First-principles data

At the r2SCAN+SOC level, Ag₃NbO₄ (space group C2/c) shows an energy separation of the spin-split valence bands of 0.00 meV, a valence-band linear Rashba/Dresselhaus spin-splitting coefficient of 0.00 eV Å, a conduction-band spin splitting Δc of 0.00 meV and a spin-splitting parameter α of the conduction band of 0.00 eV Å. At the DFT-r2SCAN level, La₃YPt₄ (space group P1̄) shows a calculated band gap of 0.00 eV.